{"formula": "VClBr3", "sg": "No. 31", "xc": "LDA+U", "N(E) within ~0.2 eV of EF [states/eV per atom]": 0.875, "spin polarization near the Fermi level [%]": 100, "highest spin moment of any atom [μB]": 1.243}
{"formula": "AlYLi2O4", "sg": "No. 121", "case": "same cell size and shape as Li2LaAlO4", "xc": "HSE06", "calculated E_gap [eV]": 6.2}
{"formula": "AlTi4", "sg": "No. 87", "xc": "r2SCAN", "remark": "doubtful", "ab-plane electron-phonon resistivity at 300 K [μΩ cm]": 102.9, "ρc (phonon-limited, 300 K) [μΩ cm]": 146.3, "electron-phonon coupling constant λ": 0.796, "electron MFP at 300 K [nm]": 1.274}
{"formula": "ZnAuCsTe2", "sg": "No. 67", "xc": "PBEsol", "V/N [Å3/atom]": 33}